Computed values

HSE06 on r2SCAN geometries predicts that Si (Fd-3m) with S on 0.781% of the Si sites (3.9×10²⁰ cm⁻³) (periodic array of neutral dopants, at the undoped r2SCAN lattice, no spin-orbit coupling) (remark: not checked against measurements; its carriers are neither clearly free nor bound) has a computed average in-gap impurity band energy relative to the VBM of 0.93 eV, a computed lowest energy of the dopant-induced band in the gap, referenced to the top of the valence band of 0.63 eV, a computed top of the impurity band in the band gap, measured from the valence band maximum of 1.01 eV, an occupancy of the in-gap impurity band of 97 %, a proportion of the impurity-induced gap states residing on sulfur of 13 % and a total projected weight of the in-gap impurity states on S's neighbors of 33 %.
CCSD(T) with measured sublimation enthalpies predicts that the reaction Rh(EtCp)(chd)(g) + 13/2 O3(g) → Rh(s) + C6H6(g) + 7 CO2(g) + 11/2 H2O(g) (chd: 1,3-cyclohexadiene) has a Δ$_{r}$H(298 K) of -53.25 eV.
r²SCAN predicts that a suspended (110)-oriented film, 1.46 nm in thickness, of OsSi (osmium monosilicide) (Pm-3m, cubic) (7 atomic layers, 300 K, current along [001], by projection on atomic spheres) has a proportion of the total ballistic conductance G$_{bal}$ on the Os and Si atoms of plane 1 from the top of 25.5 %, a proportion of the total ballistic conductance G$_{bal}$ on the Os and Si atoms of plane 2 from the top of 10.9 %, a proportion of the total ballistic conductance G$_{bal}$ on the Os and Si atoms of plane 3 from the top of 9.6 %, a proportion of the total ballistic conductance G$_{bal}$ on the Os and Si atoms of plane 4 from the top of 7.8 %, a proportion of the total ballistic conductance G$_{bal}$ on the Os and Si atoms of plane 5 from the top of 9.6 % and a proportion of the total ballistic conductance G$_{bal}$ on the Os and Si atoms of plane 6 from the top of 10.9 %.
HISS predicts that a substitutional Te impurity adjacent to a substitutional Sn impurity in silicon-I (net spin 0 μB at charge +2 and 1 μB at charge +1) (remark: such values missed their lab check) has a PL band width W(0 K) for electron capture by the +2 state of 0.05 eV and a PL FWHM (0 K, hole capture, initial charge +1) of 0.07 eV.
HSE06 (partly with r2SCAN force constants) + T-matrix and Boltzmann transport gives Ga-site W in wurtzite gallium nitride (P6$_{3}$mc, hexagonal) (charge +1, 2 unpaired electrons, no free-carrier scattering, 1e20 defects/cm³, averaged over directions) (remark: the same calculation in r2SCAN missed its lab check on dopants that give free carriers; the defect's scattering is probably a little low; leaves out scattering by the defect's spin or reorientation; from a small supercell, whose images affect the defect strongly) a lattice thermal conductivity κ$_{L}$ at 300 K including only the force-constant perturbation of the defect of 154 W/(m·K).
HSE06-D3//r2SCAN+rVV10 gives OH on fluorinated α-Al$_{2}$O$_{3}$(0001) (5.1 terminal and 5.1 bridging F per nm²) (coverage 0.73 per nm², intact) (remark: not checked against measurements) an adsorbate binding energy E$_{b}$ (more negative = stronger binding) of -0.82 eV.
harmonic transition-state theory on RPBE//rev-vdW-DF2 predicts that the reaction Ru(Me-amd)2(CO)2* → Ru(Me-amd)2(CO)* + CO* on Ru(0001) precovered with 3.8 NH per nm² (1.59 nm² cell, Me-amd: N,N'-dimethylacetamidinate) (remark: may be too fast, as any rise to the separated fragments isn't counted; the reactant is unbound in this method, so this means little) has a base-10 logarithm of the forward reaction rate constant in s⁻¹ at 200 °C of 9.6, a base-10 logarithm of the forward reaction rate constant in s⁻¹ at 300 °C of 10.2 and a base-10 logarithm of the forward reaction rate constant in s⁻¹ at 400 °C of 10.7.
HSE06 predicts that Zr on Hf's site next to interstitial O in monoclinic HfO2 (P21/c) (charge +1, spin 1/2, about C1 symmetry, nucleus: Hf with 8 O at 2.06 to 2.58 Å, 2.58 Å from the atom with the most spin) (remark: this charge is never the stable one) has a spin density integrated over the atom's Voronoi cell of -0.004 electrons and a N$_{d}$↑ − N$_{d}$↓ in the atom's PAW sphere of -0.003 electrons.